Computed values

- diamond cubic Si [Fd-3m], Au on Si's site next to Ga on Si's site, net spin 1 μB at charge +1 and 2 μB at charge 0: r2SCAN (remark: the spin is unsure; from an extrapolated curve; such barriers missed their lab check, and real ones can be far lower) classical thermal barrier for electron capture from the 1D configuration-coordinate model, starting charge state +1 1.70 eV, ΔE_b for hole capture, q = 0 (classical, from potential energy curves along the configuration coordinate) 0.10 eV